DFT results

Compound	Symmetry	Case	Theory	Result
trigonal sodium nickel oxide Na2NiO2	P-3m1	-	vdW-DF-cx	maximum local spin moment 0.991 Bohr magnetons
B2S3	R-3c	-	vdW-DF	direction-averaged hole mass mh (harmonic mean) 0.740 m_0
LaYAlGaO6	R3	-3% biaxial strain in the (0001) plane	GGA-PBE	direction-averaged hole mass mh (harmonic mean) 1.611 m_0; energy difference ΔE with respect to the unstrained lattice 27.20 meV atom⁻¹; mean in-plane stress (negative in compression) -12.98 GPa
trigonal magnesium zinc selenide MgZn3Se4	P3m1	-	GGA-PBEsol	me* 0.10 m_0